| compound | symmetry | system | theory | remark | In 3d binding energy shift from the defect-free crystal in the initial-state approximation, for one atom 2.9 Å from the defect centre (lower value of 2 site types at this distance) [eV] | In 3d BE shift vs. defect-free bulk in the initial-state approximation (single atom 2.9 Å from the defect centre, higher-valued of 2 environments at this distance) [eV] | In 3d binding energy shift from the defect-free crystal in the initial-state approximation, for one atom 3.2 Å from the defect centre (lower value of 2 site types at this distance) [eV] | In 3d BE shift vs. defect-free bulk in the initial-state approximation (single atom 3.2 Å from the defect centre, higher-valued of 2 environments at this distance) [eV] | In 3d initial-state CLS (binding-energy scale, perfect-crystal reference) of one atom at a distance of 3.8 Å from the defect centre [eV] |
|---|---|---|---|---|---|---|---|---|---|
| bixbyite In2O3 | Ia-3 | W on In's site next to interstitial O, charge +1, on the In site with 6 O at 2.13 to 2.23 Å | r²SCAN | such values missed their lab check, which had only other elements | 0.19 | 0.32 | 0.50 | 0.57 | 0.59 |